half-Heusler ScNiSb (space group F-43m), (110) surface, 19.2 Å film / PBE0 / electron affinity 3.24 eV